At the RPBE level, off-center B on the Mo site in MoSi2 in I4/mmm, tetragonal (remark: not checked against measurements; only metastable, as the same atoms are lower as a pair) shows a formation energy relative to that of B's most stable site (extreme Si-rich limit, where a native defect costs no energy) of 0.57 eV. At the rev-vdW-DF2 level, the reaction C2* → 2 C* on Al/Cu-terminated θ-CuAl2(101) (remark: not checked against measurements; the surface itself rearranges) shows a reaction energy (each species adsorbed separately) of 0.20 eV. According to HISS, an ordinary Si-Si bond with an additional hydrogen atom close to the interface between SiO2 and Si0.5Ge0.5(001) coherently strained to Si (distance from interface 1 into the Si0.5Ge0.5: 1.6 Å) (remark: one site in one model; a metastable level in HSE06; its depth differs with its charge; the same calculation in HSE06 missed its lab check) has a transition level above valence band of Si0.5Ge0.5 (+1/0) of 0.55 eV and a transition level above valence band of Si0.5Ge0.5 (0/-1) of 0.58 eV. At the r2SCAN+rVV10 level, a free-standing (111) slab of polar orthorhombic (Pca21) Hf0.5Zr0.5O2 with 10 cation layers (polarized along c, alternating planes of hafnium and zirconium, F⁻ attached to the positive face and fluorine substituted for oxygen on the negative face, 1 of each per 45 Å²) (remark: not checked against measurements) shows a mean bond length of F bound to 1 cation (at the polarization's positive face) of 1.98 Å, a mean Bader charge of F bound to 1 cation (at the polarization's positive face) of -0.75 e, a mean bond length of O bound to 2 cations (at the polarization's positive face) of 2.00 Å, a mean Bader charge of O bound to 2 cations (at the polarization's positive face) of -1.24 e, a mean bond length of O bound to 3 cations (at the polarization's positive face) of 2.17 Å and a mean Bader charge of O bound to 3 cations (at the polarization's positive face) of -1.33 e.